Simulation summary

the aqueous equilibrium [Mn(H2O)6]³⁺ + C2H3O2⁻ ⇌ [Mn(C2H3O2)(H2O)5]²⁺ + H2O, ligand, in any protonation state: acetate by ωB97M-V/SMD//B3LYP-D4 with 12 explicit outer waters (remark: this method missed its lab check; the method's mean absolute error on like measurements is 2.5 log units) => log10 of the binding constant at 25 °C 7.4, standard Gibbs energy of reaction at 25 °C -42.5 kJ/mol